First-principles data

When polar Pca2₁ ZrO2 containing Be on 3.12% of cation sites together with compensating O-site vacancies on 1.56% of O sites ((001) film at -2% biaxial strain, one quasi-random Zr31BeO63 cell) is calculated with LDA (remark: not checked against measurements), the orientationally averaged static dielectric constant, clamped cell is 24.0, the out-of-plane static dielectric constant at fixed strain is 27.5, the mean optical dielectric constant is 5.41, the ε_a at fixed strain (static, long axis) is 19.9, the ε_b at fixed strain (static) is 24.5 and the ε_33^S (static, polar axis c) is 27.5.
When polar Pca2₁ ZrO2 containing In on 6.25% of cation sites together with compensating O-site vacancies on 1.56% of O sites (stress-free, one quasi-random Zr30In2O63 cell) is calculated with HSE06, the orientationally averaged static dielectric constant, clamped cell is 24.5, the ε_a at fixed strain (static, long axis) is 20.6, the ε_b at fixed strain (static) is 25.8 and the ε_33^S (static, polar axis c) is 27.1.
When tetragonal Hf0.5Zr0.5O2:Ce (P42/nmc, Ce at 6.25% of cations) (clamped to the polar phase's (111) plane at -2% biaxial strain, in its own lowest orientation, one quasi-random Hf15Zr15Ce2O64 cell) is calculated with LDA (remark: the same calculation in r2SCAN+rVV10 missed its lab check; the tetragonal cell is distorted, and is tetragonal only on average), the orientationally averaged static dielectric constant, clamped cell is 27.7, the static ε_zz at fixed strain, z along the film normal and the fourfold axis at about 55° to z is 28.6, the lowest eigenvalue of the clamped static dielectric tensor is 18.1, the intermediate principal value of the clamped static dielectric tensor is 31.1 and the ε_max^S (static, largest principal value) is 34.0.
We ran r2SCAN on monoclinic (P21/c) Hf0.25Zr0.75O2 with uncompensated vacancies on 1.56% of the O sites (stress-free, one quasi-random Zr24Hf8O63 cell) (remark: not checked against measurements) and found that its orientationally averaged static dielectric constant, clamped cell is 19.4, its mean optical dielectric constant is 4.96, its lowest eigenvalue of the clamped static dielectric tensor is 15.9, its intermediate principal value of the clamped static dielectric tensor is 20.3 and its ε_max^S (static, largest principal value) is 22.1.
We ran r2SCAN on polar orthorhombic (Pca21) ZrO2 with uncompensated vacancies on 3.12% of the O sites ((001) film at +2% biaxial strain, Zr32O62 cell) (remark: not checked against measurements) and found that its orientationally averaged static dielectric constant, clamped cell is 28.2, its out-of-plane static dielectric constant at fixed strain is 29.5, its mean optical dielectric constant is 5.49, its ε_a at fixed strain (static, long axis) is 23.4, its ε_b at fixed strain (static) is 31.9 and its ε_33^S (static, polar axis c) is 29.5.
When perovskite (CaTiO3)_8 containing 1 Ti-site Sc and 1 O-site F (lowest arrangement found, stress-free, space group P1, pseudocubic axes a ≤ b ≤ c, single domain at 0 K and fixed strain) is calculated with LDA (remark: the same calculation in r2SCAN+rVV10 missed its lab check; functionals disagree on how polar it is; the cell is polar, so this may be a frozen ferroelectric's response; r2SCAN+rVV10 overestimates undoped CaTiO3's permittivity), the mean static dielectric constant ε_0 is 172, the static ε_r (E ∥ a) is 105, the static dielectric constant along b is 211 and the static dielectric constant along c is 201.
When polar orthorhombic (Pca21) Hf0.5Zr0.5O2 with Ba on 3.12% of the cation sites and compensating vacancies on 1.56% of the O sites ((111) film at +3% biaxial strain, one quasi-random Zr16Hf15BaO63 cell) is calculated with r2SCAN (remark: not checked against measurements), the orientationally averaged static dielectric constant, clamped cell is 30.5, the out-of-plane static dielectric constant at fixed strain is 27.7, the mean optical dielectric constant is 4.80, the ε_a at fixed strain (static, long axis) is 22.3, the ε_b at fixed strain (static) is 31.8 and the ε_33^S (static, polar axis c) is 37.3.
When monoclinic (P21/c) ZrO2 (clamped to the polar phase's (111) plane at +1% biaxial strain, in its own lowest orientation) is calculated with r2SCAN+rVV10 (remark: not checked against measurements), the orientationally averaged static dielectric constant, clamped cell is 21.3, the strain-clamped static relative permittivity normal to the film, long axis at about 55° and twofold axis at about 55° to the normal, which lies in the obtuse angle is 22.5, the mean optical dielectric constant is 5.07, the lowest eigenvalue of the clamped static dielectric tensor is 18.9, the intermediate principal value of the clamped static dielectric tensor is 21.8 and the ε_max^S (static, largest principal value) is 23.2.
We ran PBEsol on a rocksalt-structured MgO/BeO superlattice with (001) interfaces (2 and 1 cation planes in turn, stress-free, space group Cc, pseudocubic axes a ≤ b, single domain at 0 K and fixed strain) (remark: not checked against measurements; the rock-salt cell is probably only metastable; functionals give different forms of the rock-salt cell; functionals disagree over twofold along one direction; functionals give different space groups; r2SCAN+rVV10 misses the rise in permittivity seen in real (Be,Mg)O films) and found that its mean static dielectric constant ε_0 is 9.57, its out-of-plane static dielectric constant is 10.1, its static ε_r (E ∥ a) is 8.86, its static dielectric constant along b is 9.72 and its static dielectric constant along c is 10.1.
When P42/nmc HfO2 containing 6.25 cation% Gd, 3.12 cation% Ti and compensating vacancies on 1.56% of O sites (stress-free, one quasi-random Hf29Gd2TiO63 cell) is calculated with r2SCAN+rVV10 (remark: this method missed its lab check), the orientationally averaged static dielectric constant, clamped cell is 39.2, the lowest eigenvalue of the clamped static dielectric tensor is 20.8, the intermediate principal value of the clamped static dielectric tensor is 45.0 and the ε_max^S (static, largest principal value) is 51.8.
We ran PBEsol on Ge-doped polar orthorhombic ZrO2 (Pca2₁) with Ge on 6.25% of cation sites ((001) film at +2% biaxial strain, one quasi-random Zr30Ge2O64 cell) (remark: not checked against measurements) and found that its orientationally averaged static dielectric constant, clamped cell is 30.7, its out-of-plane static dielectric constant at fixed strain is 33.1, its mean optical dielectric constant is 5.44, its ε_a at fixed strain (static, long axis) is 22.4, its ε_b at fixed strain (static) is 36.5 and its ε_33^S (static, polar axis c) is 33.1.
When Al/W co-doped tetragonal Hf0.5Zr0.5O2 (P42/nmc) with 12.5% Al and 6.25% W on the cation sites (stress-free, one quasi-random Hf13Zr13Al4W2O64 cell) is calculated with HSE06 (remark: the same calculation in r2SCAN+rVV10 missed its lab check; the tetragonal cell is distorted, and is tetragonal only on average), the orientationally averaged static dielectric constant, clamped cell is 33.0, the lowest eigenvalue of the clamped static dielectric tensor is 18.0, the intermediate principal value of the clamped static dielectric tensor is 30.3 and the ε_max^S (static, largest principal value) is 50.8.
We ran PBEsol on polar orthorhombic (Pca21) HfO2 with In on 3.12% of the cation sites and Ta on 3.12% of the cation sites (stress-free, one quasi-random Hf30InTaO64 cell) and found that its orientationally averaged static dielectric constant, clamped cell is 22.5, its ε_a at fixed strain (static, long axis) is 20.2, its ε_b at fixed strain (static) is 25.0 and its ε_33^S (static, polar axis c) is 22.5.
When TiO2 (rutile) ((101) film strained 50% of the way to the lattice of RuO2, space group P21/c, the ideal rutile cell's axes, single domain at 0 K and fixed strain) is calculated with r2SCAN+rVV10 with PBEsol's Born charges and ε∞ (remark: this method missed its lab check; functionals disagree over twofold along one direction; undoped rutile TiO2 comes out much too soft), the mean static dielectric constant ε_0 is 259, the out-of-plane static dielectric constant is 342, the static ε_r (E ∥ a) is 243, the static dielectric constant along b is 195 and the static dielectric constant along c is 339.
We ran PBEsol on rutile-type TiO2 with 1 Hf substituted for Ti per 8 formula units ((001) film at -2% biaxial strain, space group C2/m, the ideal rutile cell's axes a ≤ b, single domain at 0 K and fixed strain) (remark: the same calculation in r2SCAN+rVV10 missed its lab check; undoped rutile TiO2 comes out much too soft) and found that its mean static dielectric constant ε_0 is 227, its out-of-plane static dielectric constant is 400, its static ε_r (E ∥ a) is 140, its static dielectric constant along b is 140 and its static dielectric constant along c is 400.
When a rutile cell of 8 TiO2 formula units with 2 Ti replaced with La and 1 O atom removed (lowest arrangement found, (110) film at +2% biaxial strain, space group P1, the ideal rutile cell's axes a ≤ b, single domain at 0 K and fixed strain) is calculated with PBEsol (remark: the same calculation in r2SCAN+rVV10 missed its lab check; the rutile cell is partly reconstructed; for one orientation of the dopants; undoped rutile TiO2 comes out much too soft), the mean static dielectric constant ε_0 is 29.9, the out-of-plane static dielectric constant is 14.0, the static ε_r (E ∥ a) is 31.0, the static dielectric constant along b is 32.3 and the static dielectric constant along c is 26.3.